Within r²SCAN, YCo (space group P63/mmc) is found to have a maximum atomic magnetic moment μ_max of 1.36 μB, a magnetic polarization J of 0.00 T, an abs(P(EF)) of 0.00 % and an energy of the lowest non-ferromagnetic order relative to the ferromagnetic state of -42 meV per magnetic atom. Experimentally, YCo (amorphous) has a saturation moment per atom of 0.3 μB (film, 4.2 K). Within r²SCAN, Ni2Pd3Cu2Au (space group P4mm) is found to have a maximum atomic magnetic moment μ_max of 0.90 μB, a magnetic polarization J of 0.00 T, an abs(P(EF)) of 0.00 % and an energy of the lowest non-ferromagnetic order relative to the ferromagnetic state of -5 meV per magnetic atom. Within r2SCAN+U+rVV10, AgMnSbO4F2 (space group P-1) is found to have a maximum atomic magnetic moment μ_max of 2.57 μB, a magnetic polarization J of 0.00 T and an energy of the lowest non-ferromagnetic order relative to the ferromagnetic state of -47 meV per magnetic atom. Within r²SCAN, Co7H (space group R-3m) is found to have a maximum atomic magnetic moment μ_max of 1.99 μB, a magnetic polarization J of 1.88 T, an abs(P(EF)) of 69 % and an energy of the lowest non-ferromagnetic order relative to the ferromagnetic state of 17 meV per magnetic atom.